Calculated properties

Ca-La-Ag-Au compound CaLa2Ag3Au3 [P-62m] by r2SCAN → theoretical density 9.420 g/cm³, ⟨dNN⟩ 2.908 Å, a 8.201 Å, lattice parameter c 3.730 Å, avg. distance from Ag to its 3 NNs 2.735 Å, avg. distance from Au to its 3 NNs 2.735 Å
AlNi2Si2Ge [P21] by r2SCAN → theoretical density 5.663 g/cm³, ⟨dNN⟩ 2.382 Å, a 5.541 Å, unit-cell edge length b 5.538 Å, lattice parameter c 5.909 Å, conventional unit cell angle β 117.9 degrees
Be2MgZn5S8 (beryllium magnesium zinc sulfide) [Amm2] by HSE06 → theoretical density 3.483 g/cm³, ⟨dNN⟩ 2.209 Å, a 7.542 Å, unit-cell edge length b 7.537 Å, lattice parameter c 10.50 Å, avg. distance from Zn to its 4 NNs 2.347 Å
MgLu3Rh3ZnCu [Pm] by r2SCAN → theoretical density 10.01 g/cm³, ⟨dNN⟩ 2.671 Å, a 6.970 Å, unit-cell edge length b 3.886 Å, lattice parameter c 6.972 Å, conventional unit cell angle β 119.9 degrees
Bi2Sb2As3P [Cm] by r2SCAN → theoretical density 6.996 g/cm³, ⟨dNN⟩ 2.701 Å, a 8.878 Å, unit-cell edge length b 8.187 Å, lattice parameter c 7.108 Å, conventional unit cell angle β 122.6 degrees
MoB (molybdenum boride) [P21/m] by r2SCAN → theoretical density 8.580 g/cm³, ⟨dNN⟩ 2.083 Å, avg. distance from Mo to its 7 NNs 2.354 Å; vs expt.: MoB (phase not stated): density 8.77 g/cm³ (X-ray)
Zr-Ir-Rh-Co compound Zr8Ir3Rh3Co2 [Cm] by r2SCAN → theoretical density 10.15 g/cm³, ⟨dNN⟩ 2.607 Å, a 10.56 Å, unit-cell edge length b 8.814 Å, lattice parameter c 7.996 Å, conventional unit cell angle β 130.4 degrees
Li-Cd-La-Pd compound LiCd2La3Pd3 [Amm2] by PBEsol → theoretical density 7.882 g/cm³, ⟨dNN⟩ 2.878 Å, a 4.125 Å, unit-cell edge length b 13.15 Å, lattice parameter c 7.519 Å, avg. distance from Li to its 6 NNs 2.898 Å
Ru-Pd-Al-Ga compound Ru3Pd3Al4Ga2 [C2/m] by r2SCAN → theoretical density 8.760 g/cm³, ⟨dNN⟩ 2.577 Å, a 12.91 Å, unit-cell edge length b 4.303 Å, lattice parameter c 5.935 Å, conventional unit cell angle β 90.04 degrees
Cd2Pb3Sn3S8 (cadmium lead tin sulfide) [Pmm2] by r2SCAN → theoretical density 6.207 g/cm³, ⟨dNN⟩ 2.815 Å, a 4.086 Å, unit-cell edge length b 11.61 Å, lattice parameter c 8.226 Å, avg. distance from Pb to its 6 NNs 2.960 Å
Y4P4TeSe3 [Cm] by PBEsol → theoretical density 5.535 g/cm³, ⟨dNN⟩ 2.692 Å, a 7.713 Å, unit-cell edge length b 7.535 Å, lattice parameter c 9.423 Å, conventional unit cell angle β 112.4 degrees
Hf4SiGe3 [Pm-3m] by r2SCAN → theoretical density 10.18 g/cm³, ⟨dNN⟩ 2.695 Å, a 5.391 Å, avg. distance from Si to its 6 NNs 2.695 Å, avg. distance from Ge to its 6 NNs 2.695 Å
Cd4SeS2Te [Cm] by r2SCAN → theoretical density 5.232 g/cm³, ⟨dNN⟩ 2.604 Å, a 15.96 Å, unit-cell edge length b 4.337 Å, lattice parameter c 7.474 Å, conventional unit cell angle β 117.9 degrees
ZrMgLi2SeS3 [Pm] by PBEsol → theoretical density 3.512 g/cm³, ⟨dNN⟩ 2.559 Å, a 6.386 Å, unit-cell edge length b 3.712 Å, lattice parameter c 6.430 Å, conventional unit cell angle β 109.1 degrees
Fr2MgSe2 (francium magnesium selenide) [Ibam] by HSE06 → theoretical density 5.319 g/cm³, ⟨dNN⟩ 3.057 Å, a 7.787 Å, unit-cell edge length b 14.70 Å, lattice parameter c 6.856 Å, avg. distance from Se to its 2 NNs 2.608 Å
MgCaLiNaBr6 [R3] by HSE06 → theoretical density 3.412 g/cm³, ⟨dNN⟩ 2.741 Å, a 7.102 Å, lattice parameter c 19.18 Å, avg. distance from Li to its 6 NNs 2.807 Å, avg. distance from Na to its 6 NNs 2.953 Å
GaAl4B5P8As2 [Cm] by r2SCAN → theoretical density 3.203 g/cm³, ⟨dNN⟩ 2.129 Å, a 29.79 Å, unit-cell edge length b 3.550 Å, lattice parameter c 6.185 Å, conventional unit cell angle β 93.79 degrees
Mg-La-Pd-Pt compound Mg4La2PdPt [Amm2] by r2SCAN → theoretical density 5.946 g/cm³, ⟨dNN⟩ 2.842 Å, a 8.324 Å, unit-cell edge length b 4.336 Å, lattice parameter c 10.47 Å, avg. distance from Pd to its 9 NNs 2.908 Å
Tl2Ca2S2BrCl [Pm] by r2SCAN+rVV10 → theoretical density 4.891 g/cm³, ⟨dNN⟩ 2.859 Å, avg. distance from Cl to its 3 NNs 2.801 Å, avg. distance from Br to its 3 NNs 2.953 Å
CsPbInBr6 (cesium lead indium bromide) [P312] by PBEsol → theoretical density 4.160 g/cm³, ⟨dNN⟩ 2.824 Å, a 7.438 Å, lattice parameter c 7.785 Å, mean Br NN distance 2.689 Å
Mo3WCr9 [R3m] by r2SCAN → theoretical density 9.334 g/cm³, ⟨dNN⟩ 2.447 Å, a 4.719 Å, lattice parameter c 26.00 Å, avg. distance from W to its 15 NNs 2.805 Å, avg. distance from Mo to its 15 NNs 2.806 Å
Ag-Au-In-Sn compound AgAu3In4Sn4 [P-43m] by r2SCAN → theoretical density 9.186 g/cm³, ⟨dNN⟩ 2.882 Å, a 6.658 Å, avg. distance from Ag to its 8 NNs 2.888 Å, avg. distance from Au to its 8 NNs 2.881 Å
Na2Sb2SeS3 [Pm] by HSE06 → theoretical density 4.007 g/cm³, ⟨dNN⟩ 2.655 Å, a 7.116 Å, unit-cell edge length b 3.977 Å, lattice parameter c 7.197 Å, conventional unit cell angle β 109.1 degrees
Ca-Cu-Au-Al compound CaCu3AuAl8 [C2/m] by r2SCAN → theoretical density 5.248 g/cm³, ⟨dNN⟩ 2.625 Å, a 5.194 Å, unit-cell edge length b 12.55 Å, lattice parameter c 6.745 Å, conventional unit cell angle β 112.2 degrees